{"formula": "HfO₂", "case": "recoiling Hf atom, m-phase baddeleyite, axes a < b < c, monoclinic angle 99°, bound to 7 O, 192-atom cell, 0 K, struck atom sent about 3° off [1̄00], 46° away from pointing at a bonded neighbour, impact parameter 0.9 Å relative to the O atom 3.4 Å in front, one simulation at a recoil energy of 46.9 eV", "xc": "r2SCAN molecular dynamics", "PKA displacement magnitude Δr(t = 92.2 fs) [Å]": 3.78, "PKA displacement magnitude Δr(t = 137.99 fs) [Å]": 3.83, "PKA displacement magnitude Δr(t = 206.23 fs) [Å]": 3.68, "PKA displacement magnitude Δr(t = 311.58 fs) [Å]": 3.78, "PKA displacement magnitude Δr(t = 463.56 fs) [Å]": 3.95, "PKA displacement magnitude Δr(t = 694.85 fs) [Å]": 4.56}
{"formula": "alpha-cristobalite SiO₂ (101) surface, single silanol coverage 4.9 /nm²", "case": "reaction O-H* + Cr(acac)3 → O-Cr(acac)2* + Hacac (first ligand exchange), 1.63 nm² simulation cell", "xc": "rev-vdW-DF2//r2SCAN+rVV10", "remark": "not checked against measurements; a structure isn't fully relaxed", "pre-reaction adsorption energy, negative when bound [eV]": -1.29, "energy change on going from the separated reactants to the separated products [eV]": 0.14, "reaction energy ΔE, separated reactants → separated products, at the most favorable site found [eV]": -0.37, "energy change from separated reactants to products still adsorbed on the surface [eV]": -1.07}
{"formula": "O vacancy with added 2 H near the interface of SiO2 on Si0.75Ge0.25(001) strained to Si", "case": "located in Si₀.₇₅Ge₀.₂₅, interface 1 at a distance of 0.3 Å", "xc": "DFT-HSE06", "remark": "one site in one model; not checked against measurements", "binding energy (positive if bound) relative to 2 separate atoms of interstitial H 8.3 Å into the Si0.75Ge0.25 (Fermi level at the VBM of Si0.75Ge0.25) [eV]": 2.63, "binding energy (positive if bound) relative to 2 separate atoms of interstitial H 8.3 Å into the Si0.75Ge0.25 (Fermi level at mid-gap of Si0.75Ge0.25) [eV]": 3.54, "binding energy (positive if bound) relative to 2 separate atoms of interstitial H 8.3 Å into the Si0.75Ge0.25 (Fermi level at the CBM of Si0.75Ge0.25) [eV]": 2.62}
{"formula": "gaseous LaEt3⁺", "case": "doublet, cation of: triethyllanthanum", "xc": "ωB97X-D3(BJ)", "La partial atomic charge (Hirshfeld) [e]": 0.88, "least positive Hirshfeld charge on one ethyl ligand [e]": -0.10, "most positive Hirshfeld charge on one ethyl ligand [e]": 0.32, "Hirshfeld spin density on La": 0.11, "lowest Hirshfeld spin population on one ethyl ligand": 0.01, "highest Hirshfeld spin population on one ethyl ligand": 0.88}
{"formula": "polar orthorhombic (Pca21) HfO2 with Ca on 6.25% of the cation sites and Nb on 12.5% of the cation sites", "case": "stress-free, one quasi-random Hf26Nb4Ca2O64 cell, uniform polarization reversal through the tetragonal structure", "xc": "DFT (LDA)", "remark": "not checked against measurements; the tetragonal structure is distorted", "polarisation switching barrier [meV per formula unit]": 56.7, "energy of the switched state relative to the initial state, with the dopant sites unchanged [meV per formula unit]": -15.4, "half of the polarisation reversal 2P_s along the c-axis [μC cm⁻²]": 55.7}
{"formula": "association complex formed by GeCl₂(CH₃)₂ and Al(CH₃)₃ in the gas phase before they exchange ligands to yield GeCl(CH₃)₃ and Al(CH₃)₂Cl", "case": "spin multiplicity 1", "xc": "ωB97X-D3(BJ)", "entropy difference ΔS vs. free reactants (298 K, 1 bar) [J/(mol K)]": -156.8, "total Hirshfeld charge of the reactant 1 fragment [e]": 0.25}
{"formula": "ZnSe:As (F-43m, N_As = 6.9×10²⁰ cm⁻³, 3.12% of Se sites)", "case": "periodically repeated neutral dopants, lattice constants fixed at the undoped r2SCAN values, no SOC", "xc": "DFT-r2SCAN", "remark": "not checked against measurements", "calculated bandgap of the undoped material [eV]": 1.851}
{"formula": "AlN", "case": "Re replacing Al (Re_Al), neutral charge state", "xc": "r2SCAN + T-matrix", "remark": "not checked against measurements", "ν_res, lowest resonant scattering frequency of phonons, sharp or broad, from phase shifts [THz]": 3.2}
{"formula": "amorphous In-Ga-Zn-O (In:Ga:Zn = 2:1:2)", "case": "O atom (bonded to 1 In and 2 Ga; 2.99 Å from the defect) at interstitial H (charge -1; as H on metal; nearest metals Ga at 1.6 Å, Ga at 1.9 Å, Zn at 3.1 Å, In at 3.1 Å and Ga at 3.4 Å)", "xc": "DFT-r2SCAN", "remark": "such values missed their lab check; a learned potential made the glass; usually not the lowest form at this charge; includes a lasting rearrangement of the glass", "¹⁷O quadrupolar coupling constant C_Q [MHz]": 4.69, "EFG asymmetry parameter η": 0.34}
{"formula": "hexagonal La2O3", "sg": "P-3m1", "case": "Y on La's site next to interstitial O, charge -2, on the O site with 4 La at 2.37 to 2.45 Å, atom: O with 4 La at 2.26 to 3.06 Å and 4 O at 2.69 to 2.85 Å, part of the defect", "xc": "HSE06 ΔSCF on r2SCAN geometries", "remark": "such values missed their lab check", "O 1s core-level shift with respect to the site-averaged pristine bulk value [eV]": -0.73}
{"formula": "MoCp(CO)2(NO) adsorbed on Mo(110) precovered with 4.6 NH per nm²", "case": "periodic surface cell of 1.75 square nanometres", "xc": "r2SCAN+rVV10//rev-vdW-DF2", "remark": "the same calculation in rev-vdW-DF2 missed its lab check on clean surfaces; an adsorbed state may be short-lived; it may split as it lands", "coverage-induced change in adsorption energy from the clean surface (positive if weaker) [eV]": 0.76}
{"formula": "otherwise H-passivated C(111) diamond surface", "case": "reaction H(g) + SiH3* → SiH2* + H2(g) (abstraction by a radical) at a surface C atom, adjacent C-H group, surface supercell of 0.88 nm²", "xc": "RPBE//r2SCAN+rVV10", "remark": "r2SCAN+rVV10 missed its lab check on barriers", "activation energy with respect to the adsorbed reactant [eV]": 0.00, "ΔE‡ measured from the infinitely separated reactants [eV]": 0.09, "reverse barrier from the adsorbed products [eV]": 0.97, "energetic span of the reaction path, desorption included (largest rise from any state to a later one) [eV]": 0.09}
{"formula": "reaction in which HF cleaves the Hf–N bond of HfF₃-NH₂, a model fragment of an oxidised hafnium nitride surface, in an aqueous medium", "case": "with 3 extra explicit water molecules and 1 M etchant, route where the new group first attaches to the metal", "xc": "DLPNO-CCSD(T)/CBS//B3LYP-D4 plus ωB97M-V/SMD solvation", "remark": "this method missed its lab check; the metal has fewer neighbors than in many solids, so may react far more easily than its film; the metal may hold too few waters; ωB97M-V's barriers on metals are below measured ones", "overall free-energy barrier ΔG‡ (25 °C, largest climb from the reactants or any earlier minimum) [kJ/mol]": 46.9, "log10 k (Eyring, per bond, k in s⁻¹, 25 °C, 1 M etchant)": 4.6}
{"formula": "amorphous ternary oxide containing gallium and zinc in a mole ratio of 1 to 2", "case": "Zn atom (neighbours O at 1.89, 1.97, 2.01 and 2.02 Å; nearest metal Zn at 2.80 Å; 3.1 Å from the defect) at interstitial H (charge +1; as a hydroxyl; nearest metals Ga at 2.4 Å, Zn at 2.4 Å, Zn at 2.5 Å, Zn at 2.9 Å and Zn at 3.0 Å)", "xc": "LAK ΔSCF on r2SCAN geometries", "remark": "not checked against measurements; a learned potential made the glass; includes a lasting rearrangement of the glass; without the cell's charged background, about 0.2 eV higher per unit of positive charge", "Zn 2p core-level binding energy shift relative to the Zn average in the defect-free film [eV]": 0.00}
{"formula": "Ag at the coincidence interface of Rh(111) with Ti-terminated TiN(111)", "case": "most stable site, one solute atom per 1.00 nm², matched at 16:13 surface cells, rotated by 13.9°, TiN strained by -0.4% and -0.4%", "xc": "DFT-r2SCAN", "remark": "an idealized interface, with no sites tried inside the TiN", "shortest Ag–Rh interatomic distance involving the solute [Å]": 2.71, "Bader partial charge of the Ag impurity atom [e]": 0.05, "on-site moment of the Ag solute by Hirshfeld population analysis [μ_B]": 0.00, "atomic volume of the Ag solute (Voronoi) [Å³]": 14.8}
{"formula": "monoclinic Ga₂O₃", "case": "Mg-Zn pair (Mg_Ga–Zn_Ga), charge -1, spin 1/2, on the Ga site with 4 O at a mean 1.84 Å and the Ga site with 6 O at a mean 2.00 Å, about C1 symmetry, nucleus: O with 1 Ga at 1.88 Å, 1 Zn at 1.99 Å and 1 Mg at 2.07 Å, with the most spin", "xc": "PBEsol on HSE06 geometries", "¹⁷O hyperfine coupling (A_xx + A_yy + A_zz)/3 [MHz]": -27.8, "¹⁷O dipolar hyperfine coupling T (A∥ = a_iso + 2T) [MHz]": -84.5, "¹⁷O nuclear quadrupole coupling e²Qq/h [MHz]": -6.46, "net spin within the atom's Voronoi cell [electrons]": 0.557}
{"formula": "reaction Sc(cyclo[CCHCHCHCH])(Me-amd)(Cp)* → Sc(Me-amd)(Cp)* + cyclo[CCHCHCHCH]* on Sc/Si-terminated ScSi(010) (axes c < a < b)", "case": "Me-amd: N,N'-dimethylacetamidinate", "xc": "rev-vdW-DF2", "remark": "this method missed its lab check; an adsorbate's ring lies on the surface, and has nearly left its metal; the saddle is mainly another motion than the bond's breaking", "forward barrier E_a,fwd, referenced to the adsorbed reactant [eV]": 0.28}
{"formula": "a Ge dangling bond (backed by three Ge) with added OH near the interface of GeO2 on Ge(001)", "case": "0.8 Å into the Ge from interface 1", "xc": "HISS", "remark": "one site in one model; shallow levels aren't counted; a lower structure may be missing", "charge state stable for all Fermi levels in the Ge band gap [e]": 0.00}
{"formula": "β-Si₃N₄(0001) covered with NH₂ (6.0 nm⁻²) and NH (6.0 nm⁻²)", "case": "recoil ejection of N from the surface, kick along the outward normal to the N atom, which has 3 N-Si bonds to the surface and lies 2.10 Å below the highest atom, 1.50 nm² cell at 0 K, one trajectory after a recoil of 13.11 eV, the departing fragment being the kicked atoms with any ligands that hung on them, less any that have broken away", "xc": "r2SCAN molecular dynamics", "sum of the atomic-sphere magnetic moments of the departing fragment at 136.35 fs [μ_B]": 1.25, "sum of the atomic-sphere magnetic moments of the departing fragment at 167.79 fs [μ_B]": 1.30, "sum of the atomic-sphere magnetic moments of the departing fragment at 197.65 fs [μ_B]": 1.29}
{"formula": "HfB₂", "sg": "#191", "case": "Mn replacing Hf (Mn_Hf)", "xc": "PBEsol on r2SCAN geometries", "remark": "not checked against measurements; may not be converged with the cell's size", "heat of solution of manganese (references: bulk Mn and bulk Hf) [eV]": 3.53}
{"formula": "gaseous SiH3(CH2SiMe3)", "case": "name: (trimethylsilylmethyl)silane", "xc": "G0W0@ωB97X-D3(BJ)//ωB97X-D3(BJ)", "remark": "not checked against measurements", "IE of occupied level 12, numbered from the top with degenerate levels merged [eV]": 22.0, "IE of occupied level 13, numbered from the top with degenerate levels merged [eV]": 23.2}
{"formula": "reaction [Fe(C₂H₅O₇P₂)(H₂O)₄]⁻(aq) ⇌ [Fe(C₂H₄O₇P₂)(H₂O)₄]²⁻(aq) + H⁺(aq)", "case": "ligand, in any protonation state: 1-hydroxyethane-1,1-diphosphonate", "xc": "ωB97M-V/SMD//B3LYP-D4 with 12 explicit outer waters", "remark": "this method missed its lab check; the method's mean absolute error on like measurements is 1.6 log units", "pKa (25 °C)": 5.7, "standard Gibbs free energy of reaction at 25 °C [kJ/mol]": 32.6}
{"formula": "amorphous In-Ga oxide (In:Ga = 1:2)", "case": "O atom (bonded to 2 In and 1 Ga; to 2 In and 2 Ga without the defect; 2.24 Å from the defect) at an O vacancy (charge +2; the missing O was bonded to 2 In and 2 Ga; nearest metals Ga at 2.3 Å, In at 2.4 Å, Ga at 2.4 Å, In at 2.4 Å and Ga at 3.3 Å)", "xc": "LAK on r2SCAN geometries", "remark": "such values missed their lab check; a learned potential made the glass", "¹⁷O quadrupolar coupling constant C_Q [MHz]": 4.16}
{"formula": "c-In₂O₃", "case": "Zn-Zr pair (Zn_In–Zr_In), charge 0, on the In site with 6 O at 2.18 Å and the In site with 6 O at 2.13 to 2.23 Å, atom: O with 2 In at 2.13 to 2.19 Å, 1 Zr at 2.14 Å and 1 Zn at 2.24 Å, 2.1 Å from the defect", "xc": "PBEsol ΔSCF on r2SCAN geometries", "remark": "such values missed their lab check", "O 1s core-level shift relative to the perfect crystal [eV]": -0.14}